{"formula": "O vacancy near the Al₂O₃/In-terminated InAs(001) interface", "case": "3.2 Å into the amorphous Al2O3 from interface 2, the lower cation-terminated (001) face of InAs against Al2O3, at a site bonded to 3 Al", "xc": "TASK", "remark": "one site in one model; shallow levels aren't counted; includes a wider rearrangement of the stack; a nearby site is lower; a lower state of another sort isn't counted; a lower structure may be missing", "charge state with the lowest formation energy at every Fermi level in the InAs gap [e]": 2}